{"formula": "Cl added to a Si dangling bond backed by two C and one N, near the interface between nitrided SiO₂ and the (112̄0) face of 4H-SiC", "case": "d = 0.7 Å into 4H-SiC from interface 1", "xc": "HISS", "remark": "one site in one model; shallow levels aren't counted; a lower structure may be missing; includes a wider rearrangement of the stack", "energetically favored charge state across the whole 4H-SiC bandgap [e]": 0.00}